Cs₃CdCl₅ (I4/mcm) was studied in DFT-PBE (remark: doubtful), where its hole mass (harmonic mean over directions) equals 3.154 m_e.
Within PBE+D3, ZnPb₃O₄ (P4mm) is found to have a hole mass (harmonic mean over directions) of 1.991 m_e.
Within PBE+D3(BJ), β-BiI (C2/m) (+2.4% biaxial strain parallel to (100)) is found to have a hole mass (harmonic mean over directions) of 0.220 m_e, an energy relative to the unstrained cell of 4.268 meV/atom and a mean in-plane stress, positive in tension of 0.706 GPa.
Within RPBE, BaPbTi₂O₆ (Amm2) is found to have a hole mass (harmonic mean over directions) of 1.606 m_e.
Within DFT-PBEsol, Sc₂GaAlO₆ (Cm) (remark: doubtful) is found to have a hole mass (harmonic mean over directions) of 3.760 m_e.
SnWO₅ (Cc) (-3% [010] uniaxial strain, lateral dimensions fixed) was studied in AM05 (remark: doubtful), where its hole mass (harmonic mean over directions) equals 7.688 m_e.
Cs₂SiP₂ (Ibam) (-1.5% [010] uniaxial strain, lateral dimensions fixed) was studied in DFT-PBEsol, where its hole mass (harmonic mean over directions) equals 0.698 m_e, its energy relative to the unstrained cell equals 0.864 meV/atom and its uniaxial stress, positive in tension equals -0.576 GPa.
Within DFT-PBEsol, Hf₅SiN₈ (R-3m) (at 10 GPa) (remark: doubtful) is found to have a hole mass (harmonic mean over directions) of 0.585 m_e.